DFT results

ZrZnGa2 (P4/mmm)
functional: optB88-vdW
density of states within about 0.2 eV of the Fermi energy: 0.272 states/eV per atom
Fermi-surface average of v_F: 8.222 10⁵ m/s

BaSrAlTaO6 (F-43m)
functional: GGA-PBEsol
remark: doubtful: the cell and its end members may not have kept one structure
mixing energy relative to Sr2AlTaO6 and Ba2AlTaO6 in the Fm-3m structure: 6.435 meV per atom